DFT-PBEsol predicts that the band of the O-H stretch of weakly hydrogen-bonded OH bonded to Si (the higher in wavenumber of 2 such; one mode per cell) at the reacting site before the step Hf-O-H* + TiCl4 → Hf-O-TiCl3* + HCl (earlier: HfCl4 binds at O-H and loses Cl as HCl, then H2O replaces the grafted group's Cl with OH, releasing HCl (three times)) on (101) surface of α-cristobalite SiO2 with 4.9 Q³ silanols/nm² (1.6 nm² supercell) (remark: not checked against measurements) has an infrared intensity per cell for polarization perpendicular to the surface of 2.0 km/mol.